* the reaction Ru(cod)(CO)3(g) + 2 CH3CH(CH3)OH(g) → Ru(s) + 2 CH3C(CH2)OH(g) + 4 C2H4(g) + 3 CO(g), cod: 1,5-cyclooctadiene: rev-vdW-DF2 (remark: this method missed its lab check, putting depositions too far uphill) electronic reaction energy 6.22 eV, reaction free energy with each gas at 1 bar (200 °C) 0.95 eV, reaction free energy with each gas at 1 bar (300 °C) -0.03 eV, reaction free energy with each gas at 1 bar (400 °C) -1.01 eV
* organosilicate glass (SiCOH) with CH2 as a quarter of its bridges (modelled as Si32C16O48H32), reaction Si-C + NH3 → Si-NH2 + H-C of one molecule with one Si-C bond, at one 1.85 Å bond picked as typical, with the attacked Si bonded to 2 O and 2 C, and the leaving C to 2 H and 2 Si at angles of 110°, 110° and 111° to the bond: r2SCAN on r2SCAN+rVV10 geometries (remark: barely checked against measurements; the glass is a bond-switching model; probably about 0.2 eV too low, to judge by coupled cluster on molecules) transition-state energy (relative to the free gas and the empty glass) 2.35 eV, activation barrier (from the molecule's lowest state beside the bond) 2.65 eV